Simulation summary

We ran DFT-HSE06 on an oxygen vacancy (V_O) in the vicinity of the β-Ga2O3(-201)/amorphous Al2O3 interface (3.3 Å into β-Ga2O3 from interface 1, site bonded to 3 Ga) (remark: one site in one model; shallow levels aren't counted) and found that its equilibrium charge state for E_F at E_V of β-Ga2O3 is 2 e and its preferred charge state for Fermi level at CBM (β-Ga2O3) is 0.00 e.